Within r²SCAN, In7Te10 (R32, #155) (under 3 GPa pressure) is found to have a theoretical min. direct gap of 1.361 eV.